Calculated properties

According to ωB97M-V/SMD//B3LYP-D4, Si–O bond rupture in Si(OH)₃-OH on reaction with NH₃ in aqueous medium (3 further explicit waters, etchant at 1 mol/L, associative path) (remark: this method missed its lab check) has a Gibbs free energy barrier at 25 °C (largest rise from the reactants or any preceding minimum) of 110.5 kJ mol⁻¹, a base-10 logarithm of the per-bond Eyring rate in s⁻¹ at 25 °C and an etchant concentration of 1 mol L⁻¹ of -6.6 and a per-bond log_10(k_TST/L mol⁻¹ s⁻¹) at 25 °C in the dilute limit of -6.6.
According to LC-ωPBE-D3(BJ)/SMD//B3LYP-D4, silicon–carbon bond cleavage by HF under aqueous conditions for SiC or SiCO modeled as the cluster Si(OH)₂F-CH₂SiH₃ (3 further explicit waters, etchant at 1 mol/L, direct path with no adduct) (remark: this method missed its lab check) has a Gibbs free energy barrier at 25 °C (largest rise from the reactants or any preceding minimum) of 155.8 kJ mol⁻¹ and a base-10 logarithm of the per-bond Eyring rate in s⁻¹ at 25 °C and an etchant concentration of 1 mol L⁻¹ of -14.5.
According to DLPNO-CCSD(T)/CBS//B3LYP-D4 plus ωB97M-V/SMD solvation, the breaking of the Ge–H bond in GeF₃-H by aqueous HF₂⁻ (3 further explicit waters, etchant at 1 mol/L, associative path) (remark: this method missed its lab check; ωB97M-V's barriers for Ge and SiGe are far above those from measured etch rates) has a Gibbs free energy barrier at 25 °C (largest rise from the reactants or any preceding minimum) of 69.3 kJ mol⁻¹ and a base-10 logarithm of the per-bond Eyring rate in s⁻¹ at 25 °C and an etchant concentration of 1 mol L⁻¹ of 0.7.
At the PBE0-D3(BJ)/SMD//B3LYP-D4 level, the breaking of the Si-N bond in a cluster model of SiCN, Si(NH₂)₃-N(CH₃)₂, on reaction with H₃PO₄ in the aqueous phase (3 further explicit waters, etchant at 1 mol/L, associative path) (remark: this method missed its lab check; probably overstates the barrier, as another protonated group would leave first; ωB97M-V's Si-N barriers are far below those from measured etch rates) shows a Gibbs free energy barrier at 25 °C (largest rise from the reactants or any preceding minimum) of 46.8 kJ mol⁻¹ and a base-10 logarithm of the per-bond Eyring rate in s⁻¹ at 25 °C and an etchant concentration of 1 mol L⁻¹ of 4.6.
At the r²SCAN-D4/SMD//B3LYP-D4 level, the aqueous cleavage of the Ti-N bond of Ti(OH)3-NHTi(OH)3 (a cluster model of the oxidised surface of a nitride of Ti) by water (3 further explicit waters, in pure water, hydrolysis) (remark: this method missed its lab check; the metal has fewer neighbors than in many solids, so may react far more easily than its film; the metal may hold too few waters; ωB97M-V's barriers on metals are below measured ones; forms with a further bridge, which can be much lower, were left out) shows a Gibbs free energy barrier at 25 °C (largest rise from the reactants or any preceding minimum) of 17.0 kJ mol⁻¹ and a common logarithm of the transition-state theory (TST) rate per bond per second in pure water at 25 °C of 9.8.
According to LC-ωPBE-D3(BJ)/SMD//B3LYP-D4, the aqueous cleavage of the In-N bond of In(OH)2(H2O)-NH2 (a cluster model of InN) by HCl (3 further explicit waters, etchant at 1 mol/L, its parts already together, a path on which the metal first binds the new group) (remark: this method missed its lab check; the metal has fewer neighbors than in many solids, so may react far more easily than its film; the metal may hold too few waters; ωB97M-V's barriers on metals are below measured ones) has a Gibbs free energy barrier at 25 °C (largest rise from the reactants or any preceding minimum) of 48.5 kJ mol⁻¹ and a log10 of the per-bond transition state theory rate in s⁻¹ at 25 °C with 1 M preformed etchant complex of 4.3.
According to ωB97M-V/SMD//B3LYP-D4, the aqueous cleavage of the Si-N bond of Si(NH2)2(OH)-NHSiH3 (a cluster model of silicon nitride) by HF2⁻ (3 further explicit waters, etchant at 1 mol/L, associative path) (remark: this method missed its lab check; probably overstates the barrier, as another protonated group would leave first; ωB97M-V's Si-N barriers are far below those from measured etch rates) has a Gibbs free energy barrier at 25 °C (largest rise from the reactants or any preceding minimum) of 81.9 kJ mol⁻¹, a base-10 logarithm of the per-bond Eyring rate in s⁻¹ at 25 °C and an etchant concentration of 1 mol L⁻¹ of -1.6 and a per-bond log_10(k_TST/L mol⁻¹ s⁻¹) at 25 °C in the dilute limit of 4.4.
According to ωB97M-V/SMD//B3LYP-D4, F⁻ attack on B(OH)₂–OSi(OH)₃ with B–O bond rupture in water (molecular model of borosilicate glass) (3 further explicit waters, etchant at 1 mol/L, associative path) (remark: this method missed its lab check) has a Gibbs free energy barrier at 25 °C (largest rise from the reactants or any preceding minimum) of 63.6 kJ mol⁻¹, a base-10 logarithm of the per-bond Eyring rate in s⁻¹ at 25 °C and an etchant concentration of 1 mol L⁻¹ of 1.7 and a per-bond log_10(k_TST/L mol⁻¹ s⁻¹) at 25 °C in the dilute limit of 1.7.